First-principles data

Q: What does r2SCAN shifted to the HSE06 gap give for barium copper gallium fluoride (Ba2Cu2GaF12) [P-1]?
A: The n (λ = 589 nm, E at 56° to b) is 1.38, the n(589 nm) at 15° from the a axis is 1.66 and the refractive index (589 nm, 33° from c) is 1.73.

Task: estimate the r2SCAN+U shifted to the HSE06 gap result for Mn3Fe2O8 [C2/m].
Answer: n(589 nm) at 29° from the a axis 2.29, index of refraction along b at a wavelength of 589 nm 2.33 and refractive index (589 nm, 41° from c) 2.60

Task: estimate the r2SCAN+rVV10 shifted to the HSE06 gap result for AgP3Se6 [C2].
Answer: 589 nm index of refraction with vibration direction nearly normal to (001) 3.49, index of refraction along b at a wavelength of 589 nm 4.42 and n(589 nm) at 3° from the a axis 4.72

Task: estimate the r2SCAN+rVV10 shifted to the HSE06 gap result for Cs3Nd2SmS6 [C2/m].
Answer: refractive index n for 589 nm light polarised normal to (001) 2.22, index of refraction along b at a wavelength of 589 nm 2.32 and refractive index along the a axis at 589 nm 2.32